crystal; symmetry; system; method; remark; E_surf [J/m2]; measured
indium mononitride; -; (10-10) surface plane, 9.3 Å film; r2SCAN; -; 1.42; -
titanium monosilicide; Cmmm, No. 65; (1 0 0) surface plane, 10.9 Å film; WC; -; 1.83; -
rutile VO2; P42/mnm; (001) surface, 6.8 Å film; PBEsol; doubtful: it includes the strain energy of another functional's geometry; 1.50; -
ordered Zr0.5Ti0.5O2; C2/m, No. 12; (0 0 1) surface plane, 14.4 Å film; LDA; doubtful: it includes the strain energy of another functional's geometry; 1.65; -
W; Im-3m; (110) surface, 4.5 Å film; PBE; -; 3.19; W (Im-3m): mean surface energy 2.9 J/m² (crystal-vapour)
ordered Zr0.5Ti0.5GeSi; F222, No. 22; (1 1 0) surface plane, 4.3 Å film; r²SCAN+rVV10; doubtful: it includes the strain energy of another functional's geometry; 1.42; -
zinc telluride; -; (1 1 0) surface plane, 19.3 Å film; PET-OMAD-S (machine-learned potential); -; 0.32; surface energy 0.56 J/m² ((110) face, fracture energy, fracture experiments)
WC-type niobium(III) nitride; -; (11-20) surface plane, 5.9 Å film; PBE; -; 2.80; -
Pd2SnGe; Pmn21; (100) surface, 3.6 Å film; SevenNet-0 (machine-learned potential); -; 0.74; -
ordered NiGe0.5Si0.5; Pmc21, No. 26; (0 1 0) surface plane, 11.3 Å film; PBEsol; -; 2.24; -
ordered CdS0.6Se0.4; R3m, No. 160; (11-20) surface plane, 4.3 Å film; MACE-MPA-0 (machine-learned potential); -; 0.22; -
Ga2AlAs3; P3m1, No. 156; (11-20) surface plane, 8.0 Å film; r²SCAN+D3(BJ); doubtful: it includes the strain energy of another functional's geometry; 0.90; -
NiAg3; Pm-3m, No. 221; (1 1 1) surface plane, 6.9 Å film; PBEsol; doubtful: it includes the strain energy of another functional's geometry; 1.17; -
MgSiO3; C2/m; (100) surface, 12.6 Å film; LAK; doubtful: it includes the strain energy of another functional's geometry; 0.37; -
sodium metaniobate; R3c, No. 161; (11-20) surface plane, 5.5 Å film; SevenNet-0 (machine-learned potential); -; 0.58; -
BaCuNiAs2; I-4m2, No. 119; (1 0 0) surface plane, 4.2 Å film; SevenNet-l3i5 (machine-learned potential); -; 0.53; -
SnSiO4; Pmn21; (100) surface, 7.4 Å film; TPSS; doubtful: it includes the strain energy of another functional's geometry; 1.45; -
MgZn2O3; Imm2, No. 44; (0 1 0) surface plane, 4.8 Å film; rigid-ion Morse (force field); -; 1.29; -
TiIrSi2; P21/m; (001) surface, 18.1 Å film; r2SCAN; -; 1.87; -
ordered Sn0.5Ge0.5N; Ima2, No. 46; (0 1 0) surface plane, 7.7 Å film; SCAN; doubtful: it includes the strain energy of another functional's geometry; 1.18; -
orthorhombic stannous sulfide; Pnma, No. 62; (0 1 0) surface plane, 8.0 Å film; r2SCAN; doubtful: it includes the strain energy of another functional's geometry; 0.40; -
RuCuAl4; P4/nmm, No. 129; (1 0 0) surface plane, 6.2 Å film; r²SCAN+SOC; doubtful: it includes the strain energy of another functional's geometry; 1.46; -
ordered In0.8Al0.2P0.4As0.6; R3m, No. 160; (11-20) surface plane, 8.5 Å film; PBE; -; 0.46; -
alpha-aluminum(III) oxide; -; (0001) surface plane, 4.4 Å film; PBEsol+D3(BJ); doubtful: it includes the strain energy of another functional's geometry; 2.50; Al2O3 (R-3c): mean surface energy 1 J/m² (from equilibrium with liquid nickel, sessile drop)